Computed values

- a free-standing (-111) film of 6 cation layers cut from monoclinic (P21/c) ZrO2, bare, doped with 1 Al for Zr and 1 F for O per 44 Å² cell, dopants in the outermost cation layer: PBEsol on r2SCAN+rVV10 geometries (remark: the same calculation in r2SCAN+rVV10 missed its lab check) solute segregation energy E$_{segr}$ from the film's mid-thickness (negative for favourable segregation) -0.956 eV per Al
- a free-standing (111) film of 6 cation layers cut from polar orthorhombic (Pca21) HfO2, polar axis c, with 1 × (OH⁻ added on the positive face and H⁺ added on the negative face), doped with 1 Al for Hf and 1 interstitial H per 45 Å² cell, dopants in the outermost cation layer at the polarization's negative face: r2SCAN+rVV10 (remark: this method missed its lab check; includes a lasting rearrangement of the host) solute segregation energy E$_{segr}$ from the film's mid-thickness (negative for favourable segregation) -1.249 eV per Al